Compound; Symmetry; System; Theory; Remark; Result
AuCuF6; P21/c; -; PBEsol+DMFT; -; "max. long-lived d moment (PM state) 0.339 μB; largest unscreened (instantaneous) d-shell local moment 0.983 μB"
PdCo3; -; (0001)-cut slab, roughly 8 Å in thickness, outermost Pd sites occupied by W; PBEsol+DMFT; -; "max. long-lived d moment (PM state) 0.769 μB; largest unscreened (instantaneous) d-shell local moment 1.617 μB; quasiparticle mass enhancement factor m*/m_b 2.220"
Fe2AlSi; Pm-3m; neutral Si vacancy (site 1 of 2), 32-atom cell; PBEsol+DMFT; -; "max. long-lived d moment (PM state) 0.693 μB; largest unscreened (instantaneous) d-shell local moment 1.772 μB"
tetragonal RuBaP; P4/nmm; (101) slab, 11.2 Å thick; PBEsol+DMFT; -; "max. long-lived d moment (PM state) 0.164 μB; largest unscreened (instantaneous) d-shell local moment 1.429 μB; quasiparticle mass enhancement factor m*/m_b 1.101"
monoclinic LiCrP2O7 (lithium chromium pyrophosphate); P21; -; PBEsol+DMFT; -; "max. long-lived d moment (PM state) 2.947 μB; largest unscreened (instantaneous) d-shell local moment 3.072 μB"
rock-salt chromium nitride; Fm-3m; lithium substitutional on chromium, site fraction 1/16; PBEsol+DMFT; not the ground state; "max. long-lived d moment (PM state) 2.632 μB; largest unscreened (instantaneous) d-shell local moment 2.905 μB"
CrCoAl5; P4/mmm; neutral Al vacancy (12-fold site), 28-atom cell; PBEsol+DMFT; -; "max. long-lived d moment (PM state) 2.225 μB; largest unscreened (instantaneous) d-shell local moment 2.867 μB"
tetragonal Au3TiMg2; P4/mmm; (101) slab, 6.0 Å thick; PBEsol+DMFT; -; "max. long-lived d moment (PM state) 0.762 μB; largest unscreened (instantaneous) d-shell local moment 1.782 μB; quasiparticle mass enhancement factor m*/m_b 1.656"
MgRuIrSn; F-43m; (110) surface, 4.4 Å film; PBEsol+DMFT; -; "max. long-lived d moment (PM state) 0.402 μB; largest unscreened (instantaneous) d-shell local moment 1.535 μB; quasiparticle mass enhancement factor m*/m_b 1.277"
orthorhombic VS2 (vanadium disulfide); Cmce; -; PBEsol+DMFT; -; "max. long-lived d moment (PM state) 0.455 μB; largest unscreened (instantaneous) d-shell local moment 1.807 μB; quasiparticle mass enhancement factor m*/m_b 1.439"
tetragonal Rh2CaSrGe2; P4mm; lead substitutional on germanium (site 2 of 2), 25% Pb substitution; PBEsol+DMFT; -; "max. long-lived d moment (PM state) 0.052 μB; largest unscreened (instantaneous) d-shell local moment 1.147 μB"
Mn2CoAl; F-43m; Mg substituting for Al, 1 in 8; PBEsol+DMFT; -; "max. long-lived d moment (PM state) 3.208 μB; largest unscreened (instantaneous) d-shell local moment 3.450 μB"
tetragonal NbRbCsCl4Br2; I-4m2; -; PBEsol+DMFT; -; "max. long-lived d moment (PM state) 0.930 μB; largest unscreened (instantaneous) d-shell local moment 1.616 μB"
TiZn6; R-3m; (0001) surface, 6.9 Å film; PBEsol+DMFT; -; "max. long-lived d moment (PM state) 0.373 μB; largest unscreened (instantaneous) d-shell local moment 1.815 μB; quasiparticle mass enhancement factor m*/m_b 1.167"
tetragonal AlFeGe; P4/nmm; -; PBEsol+DMFT; -; "max. long-lived d moment (PM state) 0.246 μB; largest unscreened (instantaneous) d-shell local moment 1.658 μB; quasiparticle mass enhancement factor m*/m_b 1.331"
hexagonal ZnCo3; P-6m2; nickel substitutional on cobalt (next to 12 Co), 8.33% Ni substitution; PBEsol+DMFT; -; "max. long-lived d moment (PM state) 0.792 μB; largest unscreened (instantaneous) d-shell local moment 1.614 μB"
sulvanite-type Cu3VTe4; P-43m; Zn substituting for Cu, 1 in 12; PBEsol+DMFT; -; "max. long-lived d moment (PM state) 0.824 μB; largest unscreened (instantaneous) d-shell local moment 2.021 μB"
cubic Ti3Te; Pm-3n; -; PBEsol+DMFT; -; "max. long-lived d moment (PM state) 0.274 μB; largest unscreened (instantaneous) d-shell local moment 1.699 μB; quasiparticle mass enhancement factor m*/m_b 1.271"
alpha-PbO2-type SnO2; Pbcn; Mn substituting for Sn, 12.5% Mn; PBEsol+DMFT; -; "max. long-lived d moment (PM state) 3.009 μB; largest unscreened (instantaneous) d-shell local moment 3.202 μB"
orthorhombic Ni2LaGeN; Cmcm; -; PBEsol+DMFT; -; "max. long-lived d moment (PM state) 0.081 μB; largest unscreened (instantaneous) d-shell local moment 1.057 μB; quasiparticle mass enhancement factor m*/m_b 1.330"
manganese aluminum boride MAB phase; -; -; PBEsol+DMFT; -; "max. long-lived d moment (PM state) 0.450 μB; largest unscreened (instantaneous) d-shell local moment 1.855 μB"
IrCo; P-6m2; (11-20) surface, 7.9 Å film; PBEsol+DMFT; -; "max. long-lived d moment (PM state) 1.564 μB; largest unscreened (instantaneous) d-shell local moment 1.897 μB; quasiparticle mass enhancement factor m*/m_b 2.967"
stannite copper cadmium tin sulfide; I-42m; manganese substitutional on copper, site fraction 1/8; PBEsol+DMFT; -; "max. long-lived d moment (PM state) 4.754 μB; largest unscreened (instantaneous) d-shell local moment 4.781 μB"
orthorhombic CuLaO3; Imma; -; PBEsol+DMFT; -; "max. long-lived d moment (PM state) 0.108 μB; largest unscreened (instantaneous) d-shell local moment 0.941 μB"
tetragonal IrFeCaP2; I-4m2; (100) slab, 5.8 Å thick; PBEsol+DMFT; doubtful: the cells may differ in a second way, such as a distortion that only some of them made, so their differences needn't come from the stated change; "max. long-lived d moment (PM state) 0.596 μB; largest unscreened (instantaneous) d-shell local moment 1.796 μB; quasiparticle mass enhancement factor m*/m_b 1.413"
MnCo2Al; P4/mmm; -; PBEsol+DMFT; -; "max. long-lived d moment (PM state) 3.180 μB; largest unscreened (instantaneous) d-shell local moment 3.415 μB"
tetragonal Mn3TaTi2; P4/mmm; (110) slab, 4.2 Å thick; PBEsol+DMFT; -; "max. long-lived d moment (PM state) 0.896 μB; largest unscreened (instantaneous) d-shell local moment 2.191 μB; quasiparticle mass enhancement factor m*/m_b 1.558"
cubic Cu2Ti3O; P4132; (001) slab, 5.0 Å thick; PBEsol+DMFT; -; "max. long-lived d moment (PM state) 0.611 μB; largest unscreened (instantaneous) d-shell local moment 1.717 μB; quasiparticle mass enhancement factor m*/m_b 1.439"
Cr3Si-type Nb3Si; -; -; PBEsol+DMFT; -; "max. long-lived d moment (PM state) 0.144 μB; largest unscreened (instantaneous) d-shell local moment 1.728 μB"
tetragonal NiCo3Mn4; P4/mmm; (110) slab, 4.0 Å thick; PBEsol+DMFT; -; "max. long-lived d moment (PM state) 3.911 μB; largest unscreened (instantaneous) d-shell local moment 3.994 μB"
rhombohedral Sn3VS8; R-3m; neutral copper in an interstitial position, simulation box of 24 atoms; PBEsol+DMFT; -; "max. long-lived d moment (PM state) 1.623 μB; largest unscreened (instantaneous) d-shell local moment 2.164 μB"
CoKCl3; -; (10-10)-cut slab, thickness ≈ 12 Å, indices referred to the ordered cell, Rb substituted for the outermost K; PBEsol+DMFT; -; "max. long-lived d moment (PM state) 2.849 μB; largest unscreened (instantaneous) d-shell local moment 2.876 μB"